reaction Ru(cymene)(chd)* → Ru(cyclo[C(C(CH3)2)CHCHC(CH3)CHCH])(chd)* + H* on Ru(0001) precovered with 5.0 H per nm², 1.59 nm² cell, chd: 1,3-cyclohexadiene, cymene: p-cymene by harmonic transition-state theory on RPBE//rev-vdW-DF2 (remark: the search may have missed a lower arrangement of the layer; any barrier to entering the layer is left out; may be too fast, as any rise to the separated fragments isn't counted) -> log10(s$_{r}$) at 300 °C, with s$_{r}$ the reactive sticking coefficient without blocking by the layer -19.1
F at the Σ19 (116)[1-10] symmetric tilt grain boundary in bcc Mo, interstitial, 1.63 solute atoms per nm² by PBEsol + Landauer transport (remark: the same calculation in r2SCAN missed its lab check on pure metals' clean boundaries; may not be converged) -> additional specific resistance due to the solute 0.102 fΩ m², RA 0.922 fΩ m², ⟨R⟩, average electron reflection probability 54.0 %, conductance per area from the Landauer formula 0.5852 ×10¹⁵ S/m²